compound; symmetry; case; method; result
orthorhombic Ba2 Hf1 O1 S3; Immm; substitutional Br impurity at the S site (next to 1 Hf), site fraction 1/15; r2SCAN; "a 4.134 Å; b lattice parameter 5.041 Å; cell length c 16.36 Å; average nearest-neighbor distance at the doped site 2.988 Å; relative variation of the volume per atom 0.443 %"
InB4Sb5; Cm; neutral Li interstitial, 30-atom cell; r2SCAN; maximum atomic displacement in the host lattice 0.140 Å